hexagonal La2O3 [P-3m1], Al on La's site next to a vacancy of O, charge -1, spin 1/2, on the O site with 4 La at a mean 2.39 Å, about Cs symmetry, nucleus: La with 7 O at 2.37 to 2.81 Å, 3.91 Å from the atom with the most spin
functional: DFT-HSE06
remark: hardly checked against measurements for such a metal; the orbital term is left out, and may be large; the isotropic part lacks core polarization
A_iso(¹³⁹La): -7.77 MHz
anisotropic HF constant b of ¹³⁹La (defined by A∥ = a + 2b): 2.53 MHz

a-SiO_x with x = 1.75 (simulation cell: Si40O70), one HF molecule
functional: transition-state theory on r²SCAN on r²SCAN+rVV10 geometries
remark: not checked against measurements; the glass is a bond-switching model; may hold only below about 10^3 Pa; uncertain by an order of magnitude or more; a real film may be far more permeable; in some cells one of the path's saddles is unconfirmed, so the barrier may be too low
log10 of the permeation coefficient in mol/(m·s·Pa) (low-pressure limit, 25 °C, median of 5 cells): -19.9

monoclinic hafnium oxide [P2_1/c], S–Lu complex (SO–LuHf), charge 0, spin 1/2, on the O site with 3 Hf at a mean 2.08 Å, about C1 symmetry, nucleus: O with 3 Hf at 2.06 to 2.23 Å and 1 S at 2.35 Å, 2.35 Å from the atom with the most spin
functional: r²SCAN on HSE06 geometries
remark: this charge is never the stable one; in a test radical the isotropic part was over 25% off the all-electron value
isotropic ¹⁷O hyperfine constant A_iso: -65.1 MHz
A_dip(¹⁷O) (A∥ = A_iso + 2A_dip): -45.0 MHz

reaction of Nb(OH)2Cl3 with H2O to form Nb(OH)3Cl2 and HCl in the gas phase
functional: transition-state theory with Eckart tunneling on PW6B95-D3(BJ)//ωB97X-D3(BJ)
remark: the same calculation in ωB97M-V missed its lab check on rates
log10 of the high-pressure-limit rate constant (cm³ molecule⁻¹ s⁻¹) at 100 °C: -15.1
log10 of the high-pressure-limit rate constant (cm³ molecule⁻¹ s⁻¹) at 200 °C: -14.7
log10 of the high-pressure-limit rate constant (cm³ molecule⁻¹ s⁻¹) at 300 °C: -14.4
log10 of the high-pressure-limit rate constant (cm³ molecule⁻¹ s⁻¹) at 400 °C: -14.1